First-principles data

At the PET-OMAD-S+D3(BJ) (machine-learned potential) level, zircon-type scandium orthovanadate (+3% equibiaxial strain in (001)) shows a strain energy of 16.56 meV per atom and a direction-averaged in-plane stress σ_ip (positive for tension) of 7.291 GPa.
According to MACE-MPA-0 (machine-learned potential), PtI2Br (C2/c) ((001) plane strained biaxially by +2%, remaining dimensions unchanged) has a strain energy of 1.204 meV per atom and a direction-averaged in-plane stress σ_ip (positive for tension) of 0.258 GPa.
At the GGA-PBEsol level, Fe2Co5Ni (I4/mmm) (-2% uniaxial strain along [001]) shows a strain energy of 1.920 meV per atom and a uniaxial stress (tension positive) of -2.688 GPa.
According to PET-OMAD-S (machine-learned potential), Nb3CN2 (Immm) (+4.5% shear strain between [010] and [001]) has a strain energy of 8.581 meV per atom and a shear stress of 5.516 GPa.
According to PET-OMAD-S (machine-learned potential), LiTaS3 (Pnma) (+3% biaxial strain in the (010) plane) (remark: doubtful: the cell's symmetry or starting geometry may have kept it from a lower structure) has a strain energy of 24.54 meV per atom and a direction-averaged in-plane stress σ_ip (positive for tension) of -0.559 GPa.
At the DFT-LDA level, Fe5Hf (F-43m) (-1% equibiaxial strain in (001)) shows a strain energy of 2.592 meV per atom and a direction-averaged in-plane stress σ_ip (positive for tension) of -3.196 GPa.
At the r²SCAN level, ordered Hf0.75Zr0.25O2 (I-42m) (+2% equibiaxial strain in (001)) shows a strain energy of 16.18 meV per atom and a direction-averaged in-plane stress σ_ip (positive for tension) of 11.30 GPa.
At the GGA-PBEsol level, CaC4O4 (calcium squarate) (I41/amd) (uniaxial [100] strain of -0.8%) shows a strain energy of 0.405 meV per atom and a uniaxial stress (tension positive) of -0.944 GPa.
According to GGA-PBEsol, NaGaCr2O8 (C2/m) (+1.2% biaxial strain in the (100) plane) has a strain energy of 0.997 meV per atom and a direction-averaged in-plane stress σ_ip (positive for tension) of 1.263 GPa.
At the PET-OMat-S (machine-learned potential) level, Ti4Sn3SrO12 (Amm2) (uniaxial [010] strain of -1%) shows a strain energy of 0.536 meV per atom and a uniaxial stress (tension positive) of -1.178 GPa.
According to GGA-PBEsol, La2AsPO8 (I-4) (+2% uniaxial strain along [100], other dimensions held) has a strain energy of 3.147 meV per atom and a uniaxial stress (tension positive) of 4.057 GPa.
At the EAM (force field) level, Au3Cu5Co2Fe2 (Cm) ((001) plane strained biaxially by -1.5%, remaining dimensions unchanged) shows a strain energy of 4.593 meV per atom and a direction-averaged in-plane stress σ_ip (positive for tension) of -3.840 GPa.